Computed values

| Crystal | System | Method | Remark | Transition-state energy (relative to the separated reactants) [eV] | Activation barrier (from the adsorbed state) [eV] |
|---|---|---|---|---|---|
| amorphous SiO2 with 4.1 OH per nm² | reaction [C4H7O2]* + Hf(NMe2)4 → NMe2* + [C4H7O2]Hf(NMe2)3 (Hf(NMe2)4 = tetrakis(dimethylamido)hafnium) at a full inhibitor layer of butanoic acid (bound by nPrCOOH + OH* → C4H7O2* + H2O; 3.4 per nm²), 1.45 nm² cell | optB88-vdW//r²SCAN+rVV10 | not checked against measurements; an unconfirmed saddle; one patch of a glass that a learned potential made; the slab has a lower form | 0.31 | 1.49 |
| amorphous HfO2 with 6.7 OH per nm² | reaction [C5H7O2]* + HfCp2Me2 → Me* + [C5H7O2]Hf(C5H5)2Me* (HfCp2Me2 = bis(cyclopentadienyl)dimethylhafnium) at a full inhibitor layer of acetylacetone (enol) (bound by Hacac + OH* → C5H7O2* + H2O; 3.3 per nm²), less one molecule per cell,, 1.19 nm² cell | ωB97M-V//r²SCAN+rVV10 | not checked against measurements; an unconfirmed saddle; one patch of a glass that a learned potential made | 0.70 | 1.42 |